With r2SCAN+rVV10, we obtain for a single H2 molecule on suspended graphene with one H-terminated nanopore (ten atoms of two adjacent rings missing, one H on each of 8 rim atoms) (remark: r2SCAN+rVV10 missed its lab check on the few such cases measured) a relative energy of the membrane-crossing TS (free gas + sheet = 0) of 0.064 eV, an energy of physisorption (negative if energetically favourable) of -0.053 eV and a diffusion barrier through the sheet, starting from the physisorption site of 0.117 eV. With optB88-vdW//rev-vdW-DF2, we obtain for O abstraction from N2O* forming N2* and O* on Ir(111) functionalized with 3.1 acac per nm² (1.61 nm² cell, acac: acetylacetonate) (remark: the same calculation in rev-vdW-DF2 missed its lab check on clean surfaces' barriers; the layer has a lower arrangement that the search missed; the search may have missed a lower arrangement of the layer) a transition-state energy relative to the gas-phase reactant of -0.80 eV. With LAK on r2SCAN geometries, we obtain for In-doped MgZnO2 (Pmc2₁), 12.5% In_Zn, 2.6×10²¹ cm⁻³ (ordered alloy, neutral dopants in a periodic supercell, undoped r2SCAN lattice parameters, without SOC) (remark: the same calculation in HSE06 missed its lab check) a Moss–Burstein shift from rigid-band filling of the pure host to the same electron concentration of 1.577 eV, an electron optical mass (pristine host, rigid-band model, same carrier concentration) of 0.596 m_e and a bare plasma energy for the same number of electrons in the rigid bands of the undoped host of 2.47 eV. Calculations on the recoil ejection of TiF from the surface of fluorinated anatase TiO2(101), with 5.2 terminal F and 5.2 bridging F per nm² (outward-normal kick to the whole TiF group incl. shared ligands, 5 Ti-O and 1 F-Ti bonds to the surface, Ti 2.80 Å below the highest atom, 1.16 nm² cell, 0 K, one trajectory, 24.8 eV recoil, departing fragment = kicked atoms plus ligands that stayed on them, minus any that broke away) with r2SCAN molecular dynamics yield an elevation gain of the departing fragment at 6.46 fs of 0.54 Å, an elevation gain of the departing fragment at 13.24 fs of 1.07 Å, an elevation gain of the departing fragment at 20.48 fs of 1.58 Å, an elevation gain of the departing fragment at 27.1 fs of 2.00 Å, an elevation gain of the departing fragment at 35.97 fs of 2.51 Å and an elevation gain of the departing fragment at 46.32 fs of 3.02 Å. Calculations on an N-vacancy–2H complex near the interface of an Al2SiO5 overlayer on GaN(0001) (1.5 Å into the GaN from its (0001) gallium-face interface with Al2SiO5 (interface 1)) with DFT (r2SCAN) (remark: one site in one model; the passivant doesn't stay bonded at the defect; the defect moves or rebonds away from this site; includes a wider rearrangement of the stack; an unsure charge correction; the same calculation in HSE06 missed its lab check) yield a thermodynamic charge-state transition energy (+5/+3) from the valence band top of GaN of 0.97 eV. With binary-encounter-Bethe (BEB) theory on Hartree-Fock orbitals with an ωB97M-V threshold, we obtain for gaseous RuCl3 (name: ruthenium trichloride) (remark: not checked against measurements) a total EI cross section (10 eV) of 0.00501 Å², a total EI cross section (12 eV) of 0.113 Å² and a total EI cross section (15 eV) of 1.31 Å². Calculations on a missing Ga atom near the Al2O3/Ga-terminated GaAs(001) interface (IF 1, upper cation-terminated (001) GaAs face against Al2O3, depth 0.8 Å in GaAs, NN: 2 As, 2 O) with TASK (remark: one site in one model; one charge is only metastable; the same calculation in HSE06 missed its lab check) yield a thermodynamic charge-state transition energy (0/-1) from the valence band top of GaAs of -0.22 eV. Calculations on an orthorhombic (Pca2_1) HfO2(001) ferroelectric capacitor with Ti-terminated TiN(111) electrodes at zero bias (8 cation planes thick, rock-salt TiN strained to fit the film, abrupt single-domain model, polarization counted from cubic fluorite, with 1 O removed for each outermost cation at its top interface, polarized away from the top interface) with spin-polarized r2SCAN+rVV10 on geometries relaxed without spin (remark: the same calculation in HSE06 missed its lab check) yield an n-type SBH (polarization away from the interface) of 1.38 eV, a Φn (P pointing toward the interface) of 1.31 eV, a hole barrier height for polarization directed away from the interface of 3.58 eV and a depth of the valence-band maximum below the electrode Fermi level (P toward the interface) of 3.65 eV. Calculations on an O atom (bonded to 1 Ga and 3 Zn; 3.59 Å from the defect) at an O vacancy (charge +2; the missing O was bonded to 3 In and 1 Zn; nearest metals In at 2.1 Å, In at 2.4 Å, In at 2.7 Å, Zn at 2.8 Å and Zn at 3.4 Å) in amorphous In-Ga-Zn-O (In:Ga:Zn = 2:1:3) with DFT (r2SCAN) (remark: not checked against measurements; a learned potential made the glass; includes a lasting rearrangement of the glass; without the cell's charged background, about 0.2 eV higher per unit of positive charge; with the core hole its sign may differ) yield an initial-state O 1s core-level shift (CLS) from the mean O binding energy in the defect-free film of 0.18 eV and an initial-state contribution to the O 1s binding energy shift, referenced to the same atom with no defect present of -0.33 eV. Calculations on SiHI2(a) → SiI2(a) + H(a) on Si-terminated Mo3Si(110) predosed to a coverage of 5.9 O atoms/nm² (lateral cell area: 1.35 nm²) with r2SCAN+rVV10//rev-vdW-DF2 (remark: not checked against measurements; the layer rearranges into a higher form than its reference, and a lower one may exist; an adsorbed state may be short-lived) yield a ΔE of reaction with adsorbates at infinite separation of 0.60 eV. Calculations on the band of the C-O stretch of O bonded to C and two W (one mode per cell) at the reacting site after the step Ru(dmbd)(CO)3 → Ru(dmbd)(CO)2* + CO* (dmbd = 2,3-dimethylbutadiene) on W(110) with no preadsorbed species (A_cell = 1.1 nm²) with r2SCAN+rVV10 (remark: the product may have lower forms) yield a mean bond length ⟨r⟩ of the stretching bonds of 1.362 Å, an interatomic force constant along the bond axis, from the Cartesian Hessian of 24.5 eV/Å² and a portion of the band attributable to the stated motion of 77 %. With HISS + transition-state theory with a kT/h prefactor, we obtain for a regular Si-O bond near the interface of SiO2 on relaxed Si0.25Ge0.75(001) (0.4 Å into the Si0.25Ge0.75 from interface 1, total charge 0, reaction: Si-O + H2 → Si-H + H-O) (remark: one path at one site in one model; not checked against measurements) a log10 of the forward rate constant (s⁻¹) from the ZPE-corrected barrier at 125 °C of -16.8 and a log10 of the forward rate constant (s⁻¹) from the ZPE-corrected barrier at 400 °C of -4.4. Calculations on vacancy-mediated Ta diffusion in orthorhombic Ni2Si (dinickel silicide) (No. 62) (substitutional on the Ni site, paired with a Ni vacancy, b < a < c setting) with DFT (r2SCAN) (remark: not checked against measurements; activation energies built on it missed their lab check) yield an energy barrier for migration parallel to [010] of 1.80 eV, an upper limit on the migration energy for diffusion in all three dimensions of 2.23 eV and a highest saddle-point energy for solute jumps, relative to the most stable solute–vacancy pair of 1.45 eV. Calculations on the band of the antisymmetric Mo-O stretch of O bonded to three Mo (the lower in wavenumber of 2 such; one mode per cell) at the reacting site after the step OMe* → O* + CH3* (earlier: OMe is adsorbed alone) on Mo(110) with no preadsorbed species (A_cell = 1.1 nm²) with rev-vdW-DF2 (remark: such values missed their lab check in r2SCAN+rVV10; the product may have lower forms) yield a harmonic wavenumber of 343 cm-1. With hybrid DFT (HSE06), we obtain for a pair made of a S vacancy and a substitutional Cl impurity at the S site in zinc-blende ZnS (lowest formation energy configuration for each q) (remark: the pair may not be bound; it may have changed its form; not checked against measurements) an ε(+3/+1) − E_VBM at ΔV/V = +1.5% (hydrostatic) of 1.402 eV. Calculations on the gas-phase ligand exchange MoOF4 + Al(N(CH3)2)3 → MoO(N(CH3)2)F3 + Al(N(CH3)2)2F with r2SCAN-D4//ωB97X-D3(BJ) (remark: not checked against measurements) yield a 298 K reaction enthalpy of -95.6 kJ/mol. Calculations on a Zn atom (bonded to 4 O; 3.22 Å from the defect) at an O vacancy (charge +2; the missing O was bonded to 4 In; nearest metals In at 2.3 Å, In at 2.5 Å, In at 2.6 Å, Zn at 3.2 Å and In at 3.4 Å) in amorphous In-Ga-Zn-O (In:Ga:Zn = 4:2:3) with DFT (r2SCAN) (remark: such values missed their lab check; a learned potential made the glass) yield a nuclear quadrupole coupling constant C_Q of ⁶⁷Zn of -31.2 MHz and an EFG asymmetry parameter η of 0.71. Calculations on Ti(OiPr)4 adsorbed on hydroxylated β-Ga2O3(010), with 5.8 terminal OH and 5.8 bridging OH per nm² (undissociated, 0.49 molecules/nm²) with r2SCAN+rVV10 yield a shortest Ti(adsorbate)-O(surface) bond length of 2.08 Å, a shortest O(adsorbate)-Ga(surface) bond length of 2.03 Å, a shortest H···O hydrogen-bond distance (surface O-H donor) of 1.75 Å, a largest change in Ti–O bond distance upon adsorption of 0.195 Å and a largest change in C–O bond distance upon adsorption of 0.027 Å. Calculations on the short-circuited V/BaTiO3/V heterostructure (tetragonal P4mm film, all layers (001)-oriented) (17 cation planes thick, ending in BaO, bcc V strained to fit the film, started as one domain, polarity named as it started) with LDA on r2SCAN+rVV10 geometries (remark: the same calculation in HSE06 missed its lab check; the electrode is strained by up to 5.9%; the film split into two opposed domains, so its polarization and field are only means; carriers spilled into the film in r2SCAN+rVV10, so barriers and fields reflect a pinned band edge, not the interface; rough, as the potential in the film isn't linear) yield an n-type SBH (polarization away from the interface) of -0.46 eV, a Φn (P pointing toward the interface) of -0.48 eV, a hole barrier height for polarization directed away from the interface of 2.17 eV and a depth of the valence-band maximum below the electrode Fermi level (P toward the interface) of 2.19 eV. With ωB97M-V//ωB97X-D3(BJ), we obtain for the gas-phase ion-pair formation e⁻ + Cr(CO)4(N2) → Cr(CO)3(N2)⁻ + CO⁺ + e⁻ (remark: not checked against measurements; the double hybrid and the other functionals disagree) a thermochemical reaction threshold ΔE(0 K) of 14.37 eV. Calculations on antimony atoms randomly occupying aluminum lattice sites in cubic Al3Sc (scandium trialuminide) (No. 221) (Al-site fraction 4%, overall site fraction 2.9/100) with r2SCAN on PBEsol geometries yield an approximate relative contribution of scandium to the PDOS at EF of 66 %, an approximate relative contribution of aluminum to the PDOS at EF of 31 % and an approximate relative contribution of antimony to the PDOS at EF of 3 %. Calculations on the Si3H8* → SiH3SiH2SiH2* + H* step on Co/Si-terminated CoSi(100) carrying 0.6 preadsorbed 1,4-diisopropyl-1,4-diazabutadiene (iPr-dad) ligands per nm² (1.56 nm² cell, iPr-dad: 1,4-diisopropyl-1,4-diazabutadiene) with optB88-vdW//rev-vdW-DF2 (remark: the same calculation in rev-vdW-DF2 missed its lab check on clean surfaces' barriers; the clean surface's value is doubtful; the clean surface's cell may differ in width) yield a change in apparent activation energy relative to the clean surface, both measured from the gas phase of -0.04 eV. Calculations on Hf_1 on Os(0001) with transition-state theory on RPBE with r2SCAN+rVV10's prefactor (remark: the same calculation in r2SCAN+rVV10 missed its lab check on barriers) yield a single-path hopping rate in the most favorable direction at 25 °C of 150000 s⁻¹, a single-path hopping rate in the most favorable direction at 100 °C of 3.9e+06 s⁻¹, a single-path hopping rate in the most favorable direction at 250 °C of 1.7e+08 s⁻¹ and a single-path hopping rate in the most favorable direction at 400 °C of 1.4e+09 s⁻¹. With harmonic transition-state theory on RPBE//rev-vdW-DF2, we obtain for the elementary step Rh(CH2CHCH2)3* → Rh(CH2CHCH2)2* + CH2CHCH2* on Rh(111) at an I precoverage of 3.8 nm⁻² (lateral cell area: 1.57 nm²) (remark: only an estimate, as no saddle converged; the reactant is unbound in this method, so this means little) a log10 of the forward rate constant in s⁻¹ at 200 °C of 9.5, a log10 of the forward rate constant in s⁻¹ at 300 °C of 10.1 and a log10 of the forward rate constant in s⁻¹ at 400 °C of 10.5. Calculations on an O atom (bonded to 2 Si at 1.63 Å with an angle of 131°; 4.9 Å from the defect's centre; 5.5 Å into the amorphous SiO2 from the other interface) at an O vacancy (charge 0; 3.0 Å into the amorphous SiO2 from the interface) in a stack of amorphous SiO2 on amorphous InGaZnO4 with PBEsol ΔSCF on HSE06 geometries (remark: atoms' shifts narrowly missed their lab check; one small model of the interface) yield an O 1s CLS vs. the same atom with the defect absent of -0.04 eV, a contribution of initial-state effects to the oxygen 1s XPS shift compared with the same atom without the defect of -0.04 eV and a ΔEB^final(O 1s), screening term only, vs. the same atom without the defect of 0.00 eV. With PW6B95-D3(BJ)//ωB97X-D3(BJ), we obtain for the gas-phase ligand transfer V(N(CH3)2)4 + SiH2Cl2 -> V(N(CH3)2)3Cl + SiH2ClN(CH3)2 (remark: not checked against measurements) a 298 K reaction enthalpy of -60.6 kJ/mol. Calculations on interstitial Co in amorphous Ta3N5 (ensemble mean over amorphous models, lowest-energy site in each) with PBEsol on r2SCAN geometries (remark: not checked against measurements; a learned potential made the glass) yield a trap level Et − Ev (+3/+1) of 1.01 eV. Calculations on Ru on Zn's site in MgZnO2 (Pmc21) (an ordered alloy) with DFT (r2SCAN) (remark: the spin is unsure) yield a number of unpaired electrons in the +3 charge state of 1, a number of unpaired electrons in the +2 charge state of 0.0, a number of unpaired electrons in the 0 charge state of 4, a Ru local moment for q = +3 (PAW sphere) of 0.70 μB and a Ru local moment for q = 0 (PAW sphere) of 3.15 μB. Calculations on the reaction Si-N + CH3OH → Si-OCH3 + H-N of one molecule with one Si-N bond in amorphous SiOCN with 11% H (modelled as Si40O40N18C10H14) (at one 1.72 Å bond picked as typical, with the attacked Si bonded to 2 O and 2 N, and the leaving N to 3 Si at angles of 122° and 127° to the bond) with PBE0-D3(BJ) on r2SCAN+rVV10 geometries (remark: the glass is a bond-switching model) yield a theoretical band gap at Γ of the host cell before the molecule is added of 6.04 eV and a theoretical zone-centre energy gap of the cell before the neighbouring molecule reacts of 6.08 eV. Calculations on La on Al's site next to a vacancy of O in alpha-Al2O3 (R-3c) (net spin 0 μB at charge +2 and 1 μB at charge +1, in a metastable form at charge +2) with hybrid DFT (HSE06) yield a trap level Et − Ev (+2/+1) of 3.87 eV and a trap depth Ec − Et (+2/+1) of 4.24 eV. With TASK on r2SCAN+rVV10 geometries, we obtain for 2H-WS2 (space group P63/mmc) with Sb replacing 1% of the S atoms (3.7×10²⁰ cm⁻³) (layered bulk, neutral dopants in a periodic supercell, undoped r2SCAN+rVV10 lattice parameters, without SOC) (remark: the same calculation in HSE06 missed its lab check) a theoretical Eg(doped) − Eg(undoped), taken between host-like band edges of -0.047 eV. With DFT (r2SCAN), we obtain for an H atom (of a hydroxyl; nearest O at 1.014 and 1.55 Å; its O has Zn at 1.94 Å (which has 4 O), Zn at 1.97 Å (4 O), Zn at 2.40 Å (4 O)) at interstitial H (charge +1; as a hydroxyl; nearest metals Zn at 2.3 Å, Zn at 2.4 Å, Zn at 2.5 Å, Zn at 2.6 Å and Zn at 3.1 Å) in amorphous InZnO_x (In/Zn = 1/5) (remark: such values missed their lab check, which had only other elements; a learned potential made the glass) an electric quadrupole coupling constant C_Q of the ²H nucleus of 0.160 MHz and an EFG asymmetry parameter η of 0.07.